Calculated properties

crystal & symmetry & case & functional & remark & highest phonon wavenumber at q = 0 (without LO–TO splitting) [cm^-1] \\
\hline
Au3Mn2 & I4/mmm & - & DFT (r2SCAN) & not the ground state; without LO-TO splitting & 195 \\
SrOCl & C2/m & - & rVV10 & without LO-TO splitting & 755 \\
KInS2 & R3m & - & DFT (PBEsol) & without LO-TO splitting & 282 \\
Fe5SiAs & P4/mmm & under biaxial strain of -1% in the (001) plane & DFT (PBEsol) & without LO-TO splitting & 340 \\
TiTa3Si2 & Fmm2 & +1.5% biaxial strain in the (001) plane, other dimensions held & DFT (PBEsol) & without LO-TO splitting & 416 \\
Mo2ReSSe5 & Cm & under biaxial strain of -0.8% in the (001) plane & r2SCAN+D3(BJ) & without LO-TO splitting & 389 \\
Ga3AlAsSb3 & Cm & - & DFT (PBEsol) & without LO-TO splitting & 327 \\
Ca2SeTe & P4/mmm & - & DFT (PBEsol) & without LO-TO splitting & 215 \\
HfZr2S2Se4 & P3m1 & under biaxial strain of +0.75% in the (0001) plane & PET-OMAD-S+D3(BJ) (machine-learned potential) & without LO-TO splitting & 324 \\
Li2ZnGeTe2Se2 & P1 & - & DFT (PBEsol) & without LO-TO splitting & 374 \\
PbSbO2Br & I4mm & - & DFT (PBEsol) & without LO-TO splitting & 411 \\
B5N2As2Sb & R3m & - & MACE-MPA-0 (machine-learned potential) & without LO-TO splitting & 932 \\
BaPdO3 & C2/m & - & DFT (PBEsol) & without LO-TO splitting & 589 \\
InGa5BAs7 & R3m & +1.5% axial strain in the [0001] direction & DFT (PBEsol) & without LO-TO splitting & 606 \\
NbRuP & F-43m & - & DFT (r2SCAN) & without LO-TO splitting & 280 \\
Cu4LiI5 & R-3m & - & GFN1-xTB (tight binding) & without LO-TO splitting & 297 \\
MnCo2Pb & Fm-3m & - & PET-OMat-S (machine-learned potential) & without LO-TO splitting & 215 \\
GaBP2 & P3m1 & (0001) plane strained biaxially by +3%, remaining dimensions unchanged & PET-OMAD-S+D3(BJ) (machine-learned potential) & without LO-TO splitting & 708 \\
BaCu2As2 & P4/nmm & on the lattice of BaCu2Sb2 & PET-OMat-S (machine-learned potential) & without LO-TO splitting & 148 \\
Ba3SrHf4O12 & Amm2 & (001) plane strained biaxially by +3.6%, remaining dimensions unchanged & DFT (r2SCAN) & doubtful; without LO-TO splitting & 760 \\
Zr3S4Te2 & P-3m1 & under biaxial strain of -0.5% in the (0001) plane & rVV10 & without LO-TO splitting & 309 \\
Rh4Ni & I4/m & at 5 GPa & hybrid DFT (HSE06) & without LO-TO splitting & 233 \\
TaC & P-62m & on the lattice of TaN & hybrid DFT (HSE06) & without LO-TO splitting & 921 \\
CsAgTe & P-6m2 & - & DFT (PBEsol) & without LO-TO splitting & 140 \\
Ti4IrAg & P4/mmm & - & DFT (PBEsol) & without LO-TO splitting & 343 \\
Mg2Cd3S2Te3 & Imm2 & - & DFT (PBEsol) & without LO-TO splitting & 336 \\
SrCaIr2Si2 & P4mm & - & DFT (PBEsol) & without LO-TO splitting & 372 \\
HfNbN2 & P-3m1 & - & DFT (PBEsol) & without LO-TO splitting & 655 \\
Sr2CaAu3Si6 & C2/m & - & HISS & without LO-TO splitting & 337 \\
L12 Pt3Sn & Pm-3m & +1% biaxial strain in the (001) plane & hybrid DFT (HSE06) & without LO-TO splitting & 175 \\
CaInSiH & P3m1 & - & HISS & without LO-TO splitting & 1196 \\
Sc2Se3 & Pnma & - & SevenNet-0 (machine-learned potential) & without LO-TO splitting & 244 \\